DFT results

Compound  System  Theory  Remark  Result
a-InGaZnO4 (low density, 5.24 g/cc)  O atom (bonded to 2 In and 1 Zn at 1.97 to 2.07 Å), defect-free, quenched sample 7  r2SCAN meta-GGA  such values missed their lab check; a learned potential made the glass  C_Q (e²qQ/h) of ¹⁷O -4.89 MHz; quadrupolar asymmetry parameter η_Q 0.85
amorphous 10:1:1 indium-gallium-zinc oxide  O atom (bonded to 4 In at 2.13 to 2.38 Å), defect-free, quenched sample 4  HSE06 on r2SCAN geometries  such values missed their lab check; a learned potential made the glass; the sign means little, as η is near 1  C_Q (e²qQ/h) of ¹⁷O -3.00 MHz
amorphous 2:1:1 indium-gallium-zinc oxide  O atom (bonded to 1 In, 1 Ga and 2 Zn; 2.73 Å from the defect) at an O vacancy holding one H (charge -1; as H on metal; the missing O was bonded to 3 In and 1 Zn; nearest metals In at 2.0 Å, In at 2.1 Å, Zn at 2.3 Å, In at 2.5 Å and Zn at 3.3 Å)  r2SCAN meta-GGA  such values missed their lab check; a learned potential made the glass; it may ionize in a larger cell; metals trap two of the electrons, and in HSE06 such forms are almost never as stable as charge +1; includes a lasting rearrangement of the glass  C_Q (e²qQ/h) of ¹⁷O 2.86 MHz; quadrupolar asymmetry parameter η_Q 0.54
amorphous 3:1:2 indium-gallium-zinc oxide  O atom (bonded to 1 In and 3 Zn; 2.64 Å from the defect) at interstitial H (charge -1; as H on metal; nearest metals Ga at 1.6 Å, In at 2.2 Å, Zn at 3.2 Å, Zn at 3.3 Å and Zn at 3.3 Å)  r2SCAN meta-GGA  such values missed their lab check; a learned potential made the glass; usually not the lowest form at this charge  C_Q (e²qQ/h) of ¹⁷O 2.39 MHz; quadrupolar asymmetry parameter η_Q 0.39